Simulation summary

[r²SCAN] Hf5Co2Au in I4/mcm: hyperbolic bandwidth = 0.00 eV, ⟨ε2^inter⟩ (800–2500 nm) = 39
[r²SCAN] MgInGa6 in P4/mmm: 450 nm reflectance = 91 %, 550 nm reflectance = 91 %, 633 nm reflectance = 91 %, 650 nm reflectance = 91 %
[r²SCAN] hexagonal Zr₆GaBi₂ in P-62m, #189: ħω_p = 1.85 eV, Fermi velocity vF (rms) = 2.93 ×10⁵ m/s, product of resistivity and mean free path = 45.3 ×10⁻¹⁶ Ω m², minimum unscreened plasma frequency = 1.33 eV, Drude plasma energy (maximum over directions) = 2.60 eV, resistivity scaling figure of merit ρλ for the best axis = 24.1 ×10⁻¹⁶ Ω m²
[r2SCAN+U] rhombohedral Ag₂Mn(BO₃)₂ in R-3, #148: conduction-band density-of-states effective mass = 13 mₑ, electron effective density of states (Nc) at 300 K = 1.2e+21 cm^-3, splitting between the lowest CB and the next like-spin CB = 0.06 eV, mh = 4.3 mₑ, density of states effective mass of holes = 16 mₑ, VB effective density of states at 300 K = 1.6e+21 cm^-3
[r²SCAN] tetragonal SrPd₂Au₄ in I4/mmm, #139: ħω_p = 3.85 eV, Fermi velocity vF (rms) = 5.68 ×10⁵ m/s, product of resistivity and mean free path = 20.6 ×10⁻¹⁶ Ω m², minimum unscreened plasma frequency = 3.09 eV, Drude plasma energy (maximum over directions) = 4.18 eV, resistivity scaling figure of merit ρλ for the best axis = 17.6 ×10⁻¹⁶ Ω m²
[r2SCAN+rVV10] rhombohedral AuSb₂Te in R-3m, #166: hyperbolic bandwidth = 0.00 eV, ⟨ε2^inter⟩ (800–2500 nm) = 56
[r2SCAN+U] monoclinic CaVF₆ in C2/m, #12: electric field gradient Vzz at Ca = -0.79 ×10²¹ V/m², Ca-site field-gradient asymmetry parameter = 0.14, abs(CQ) for Ca = 0.776 MHz, highest ν_NQR(Ca) = 0.166 MHz, electric field gradient Vzz at V = 11.4 ×10²¹ V/m², V-site field-gradient asymmetry parameter = 0.10
[r²SCAN] orthorhombic Nb₁₂NiGa₃ in Pmmm, #47: number of 4p electrons per gallium atom in filled states = 2.3, occupied Ga 4p band center relative to the Fermi level = -2.76 eV
[r²SCAN] monoclinic CaS₃O₁₀ in P2₁/c, #14: elastic tensor component C44 = 27.8 GPa, elastic tensor component C55 = 20.9 GPa, elastic tensor component C66 = 14.0 GPa, elastic tensor component C15 = -3.3 GPa, elastic tensor component C25 = -2.4 GPa, elastic tensor component C35 = -1.0 GPa
[r²SCAN] tetragonal Y₄Ni₃In₁₆ in P4/mmm, #123: electric field gradient Vzz at Y = 1.96 ×10²¹ V/m², Y-site field-gradient asymmetry parameter = 0.95
[r²SCAN] Sc4Ni2PtCu in R-3m: shear modulus = 49.6 GPa, E = 131 GPa, Poisson's ratio = 0.32, mass per unit volume = 7.01 g cm⁻³, bulk modulus under hydrostatic loading = 119 GPa, universal anisotropic index = 0.00
[r2SCAN+rVV10] monoclinic Tl₃TmSc₂Se₆ in C2/m, #12 (remark: 4f levels left out): theoretical Eg = 0.99 eV